DFT results

At the r2SCAN+rVV10 level, trigonal RbLiPaCl6 (P-31c) shows a mean atomic volume of 31.3 Å^3/atom. According to r2SCAN, orthorhombic YbOs2Al10 (Cmcm) has a Fermi-level DOS projected onto Yb 5d orbitals (per eV per Yb atom) of 0.35, a Fermi-level DOS projected onto Yb 4f orbitals (per eV per Yb atom) of 1.40, a Fermi-level DOS projected onto Os 5d orbitals (per eV per Os atom) of 0.44 and a Fermi-level DOS projected onto Al 3p orbitals (per eV per Al atom) of 0.22. According to r2SCAN+rVV10, Rb2MnSiS4 (Fddd) has a conduction-band effective mass of 9.40 m0. According to r2SCAN+rVV10, tetragonal La4FeBi2 (I4/mmm) has a Fermi-level DOS projected onto La 5d orbitals (per eV per La atom) of 0.79, a Fermi-level DOS projected onto La 4f orbitals (per eV per La atom) of 0.10, a Fermi-level DOS projected onto Fe 3d orbitals (per eV per Fe atom) of 0.52, a Fermi-level DOS projected onto Bi 6s orbitals (per eV per Bi atom) of 0.009 and a Fermi-level DOS projected onto Bi 6p orbitals (per eV per Bi atom) of 0.094.